Within hybrid DFT (HSE06), Al3 Ca2 O6 (I4̄3m) is found to have a magnetic moment of 0.00 μB per atom.